First-principles data

Q: What does r²SCAN on HSE06 geometries give for C at the O position in bixbyite indium(III) oxide [Ia$\bar{3}$, no. 206] (charge +3, spin 1/2, about C1 symmetry, nucleus: In with 5 O at 2.11 to 2.18 Å, 3.32 Å from the atom with the most spin) (remark: this charge is never the stable one; the isotropic part lacks core polarization)?
A: The Fermi contact hyperfine parameter a of ¹¹⁵In is 894 MHz and the b(¹¹⁵In) (A∥ = a + 2b) is 32.3 MHz.